crystal  space group  system  theory  remark  result
wurtzite SnC  P63mc  -0.75% biaxial strain in the (0001) plane  PET-MAD-S 1.6 (machine-learned potential)  -  volume 15.9 A^3/atom
LiAg2  Fd-3m  -  AM05  -  N(E) within ~0.2 eV of E_F 0.315 states/eV per atom
orthorhombic Ag3Zn3Sn2  No. 25  -  PET-OMAD-S (machine-learned potential)  -  B_0 74 GPa
tetragonal LaScGe  No. 139  -  DFT (PBE)  -  heat of formation -0.71 eV per atom
monoclinic Zn2InAl3O8  No. 8  biaxially strained by -4.5% in the (100) plane  PBE+D3(BJ)  -  reciprocal of the direction-averaged inverse hole effective mass 1.814 mₑ
tetragonal Zn4HfSiO8  No. 82  -  HSE06@PBE  -  computed band gap 4.28 eV
tetragonal BaSrBi6  No. 123  -1% [100] uniaxial strain  DFT (PBEsol)  -  computed band gap 0.00 eV
spiroffite-type Co2Te3O8  -  -  PBE+U  -  largest atomic spin magnetic moment 2.720 μ_B
orthorhombic La2YAl3O9  No. 65  biaxially strained by +2.4% in the (001) plane  SevenNet-0 (machine-learned potential)  -  E_strain 12.78 meV/atom; half-trace of the in-plane stress tensor (compression negative) 7.624 GPa
monoclinic SnReS4  No. 10  pressurized to 6 GPa  rev-vdW-DF2  -  volume 18.1 A^3/atom
monoclinic Nb2VN3  No. 12  +3% equibiaxial strain in (001), other strain components zero  DFT (PBEsol)  -  N(E) within ~0.4 eV of E_F 0.327 states/eV per atom; E_strain 40.47 meV/atom; half-trace of the in-plane stress tensor (compression negative) 20.85 GPa
AuTe2I  Pmma  -  WC  doubtful  N(E) within ~0.2 eV of E_F 0.149 states/eV per atom